Crystal & Symmetry & System & Method & Remark & Defect formation energy [eV] \\
\hline
Ta$_{8}$Al & I4/mmm & point defect V$_{\mathrm{Ta}}^{0}$ (next to 2 Al and 12 Ta), supercell of 27 atoms, under aluminum-rich conditions & DFT (PBEsol) & - & 2.69 \\
La$_{2}$RuFeSi$_{4}$ & Amm2 & point defect V$_{\mathrm{Ru}}^{0}$, vs. pure elements, 32 atoms/cell & HSE06 hybrid DFT & doubtful: it includes the strain energy of another functional's geometry & 2.58 \\
ScGa3Al2N6 & P-4m2 & neutral Ga-on-Al antisite, 48-atom cell, from the pure elements & DFT (PBEsol) & - & 1.73 \\
Sc$_{4}$SbTe$_{3}$ & I4/mmm & point defect Sc$_{\mathrm{i}}^{0}$, vs. pure elements, 32 atoms/cell & r2SCAN-L & doubtful: it includes the strain energy of another functional's geometry & 3.99 \\
Cd$_{4}$Hg$_{2}$S$_{3}$Se$_{3}$ & Pmm2 & point defect V$_{\mathrm{Cd}}^{0}$ (site 4 of 4), vs. pure elements, 24 atoms/cell & PET-MAD-S 1.6 (machine-learned potential) & - & 3.89 \\
Li$_{2}$HfBr$_{6}$ & P$\bar{3}$1m & point defect V$_{\mathrm{Li}}^{0}$, vs. pure elements, 27 atoms/cell & r2SCAN+D3(BJ) & doubtful: it includes the strain energy of another functional's geometry & 4.52 \\
CaPd$_{2}$P$_{2}$ & P2/m & point defect B$_{\mathrm{i}}^{0}$, vs. pure elements, 30 atoms/cell & DFT (PBEsol) & - & 2.21 \\
ScRhIn$_{5}$ & P4/mmm & point defect In$_{\mathrm{Sc}}^{0}$, vs. pure elements, 28 atoms/cell & r2SCAN meta-GGA & - & 2.69 \\
YPdAl & Pnma & point defect N$_{\mathrm{i}}^{0}$, vs. pure elements, 24 atoms/cell & HSE06 hybrid DFT & doubtful: it includes the strain energy of another functional's geometry & -0.77 \\
Zr$_{4}$As$_{3}$ & I$\bar{4}$3d & point defect Zr$_{\mathrm{i}}^{0}$, supercell of 28 atoms, under zirconium-rich conditions & r2SCAN meta-GGA & - & 4.87 \\
Zn$_{13}$Al$_{2}$ & R$\bar{3}$m & point defect H$_{\mathrm{i}}^{0}$, supercell of 30 atoms, under aluminum-rich conditions & r2SCAN+D4 & - & 1.37 \\
Mg2Cd5ZnS8 & Cm & neutral Mg interstitial, 32-atom cell, from the pure elements & BLYP & doubtful: it includes the strain energy of another functional's geometry & 1.80 \\
ordered HfSe$_{1.4}$Te$_{0.6}$ & Cm & point defect V$_{\mathrm{Te}}^{0}$ (site 1 of 3), vs. pure elements, 30 atoms/cell & vdW-DF-cx & doubtful: it includes the strain energy of another functional's geometry & 3.18 \\
Zr3Ti3V4Si6 & Amm2 & neutral Si vacancy (next to 2 Si, 2 Ti, 4 V and 3 Zr), 32-atom cell, from the pure elements & DFT (PBEsol) & - & 3.98 \\
SrGaBi & Pnma & neutral Ga-on-Bi antisite, 24-atom cell, from the pure elements & DFT (PBEsol) & - & 1.11 \\
Ga$_{4}$Al$_{4}$N$_{7}$As & Cm & point defect V$_{\mathrm{Ga}}^{0}$ (site 1 of 4), vs. pure elements, 32 atoms/cell & HSE06 hybrid DFT & doubtful: it includes the strain energy of another functional's geometry & 0.68 \\
GaAl$_{2}$PSb$_{2}$ & P3m1 & point defect Ga$_{\mathrm{i}}^{0}$, vs. pure elements, 54 atoms/cell & r2SCAN meta-GGA & doubtful & 1.71 \\
FeMnAl2 & P4/mmm & neutral Al-on-Mn antisite, 32-atom cell, from the pure elements & r2SCAN meta-GGA & doubtful: the cells may be in different spin or electronic states, so their differences needn't come from the stated change & -0.87 \\
In2BiSbTe4 & P2/m & neutral In vacancy (site 2 of 2), 32-atom cell, from the pure elements & HSE06 hybrid DFT & doubtful: it includes the strain energy of another functional's geometry & 0.25 \\
Au2Ag & I41/amd & neutral Au vacancy (next to 6 Ag and 6 Au), 24-atom cell, Ag-rich & HSE06 hybrid DFT & doubtful: it includes the strain energy of another functional's geometry & 0.76 \\
SrMgAlSn$_{2}$ & I$\bar{4}$m2 & point defect N$_{\mathrm{i}}^{0}$, vs. pure elements, 45 atoms/cell & MACE-MPA-0 (machine-learned potential) & - & -0.35 \\
ZrRhPdAl & I$\bar{4}$m2 & point defect Zr$_{\mathrm{Rh}}^{0}$, vs. pure elements, 32 atoms/cell & MACE-MPA-0 (machine-learned potential) & - & 2.26 \\
MgHfAl$_{2}$ & P4/mmm & point defect V$_{\mathrm{Mg}}^{0}$, vs. pure elements, 32 atoms/cell & HSE06 hybrid DFT & doubtful: it includes the strain energy of another functional's geometry & 1.22 \\
Mo3Ni2N & P4132 & neutral Ni vacancy, 24-atom cell, from the pure elements & r2SCAN meta-GGA & - & 2.48 \\
Sc3Sb2Te & P63/mmc & neutral Te-on-Sc antisite (next to 6 Sb), 48-atom cell, from the pure elements & DFT (PBEsol) & - & 4.52 \\
MnCu$_{4}$ZnAl$_{2}$ & P4/mmm & point defect V$_{\mathrm{Al}}^{0}$ (next to 8 Cu and 4 Mn), vs. pure elements, 32 atoms/cell & PET-OMat-S (machine-learned potential) & - & 2.01 \\
TiNiSi$_{4}$ & C2/m & point defect Ni$_{\mathrm{Si}}^{0}$ (next to 3 Si and 4 Ti), vs. pure elements, 36 atoms/cell & HSE06 hybrid DFT & doubtful: it includes the strain energy of another functional's geometry & 0.56 \\
CdIn$_{2}$Se$_{4}$ & I$\bar{4}$2m & point defect V$_{\mathrm{Cd}}^{0}$, vs. pure elements, 28 atoms/cell & PET-OMat-S (machine-learned potential) & doubtful: the cell, or its vacuum, may be too small for this result & 2.65 \\
LaSc$_{2}$NO$_{2}$ & P$\bar{3}$m1 & point defect V$_{\mathrm{La}}^{0}$, vs. pure elements, 54 atoms/cell & DFT-LDA & doubtful: it includes the strain energy of another functional's geometry & 1.61 \\
VRuCoSi$_{3}$ & R3m & point defect H$_{\mathrm{i}}^{0}$, vs. pure elements, 24 atoms/cell & HSE06 hybrid DFT & doubtful: it includes the strain energy of another functional's geometry & 0.21 \\
ordered Zr$_{0.8}$Ti$_{0.2}$N & I4/m & point defect N$_{\mathrm{i}}^{0}$, vs. pure elements, 30 atoms/cell & BEEF-vdW & doubtful: it includes the strain energy of another functional's geometry & 2.80 \\
Ca$_{2}$Ga$_{7}$Ge & P$\bar{4}$m2 & point defect V$_{\mathrm{Ga}}^{0}$ (site 2 of 5), vs. pure elements, 30 atoms/cell & r2SCAN meta-GGA & doubtful & 0.51 \\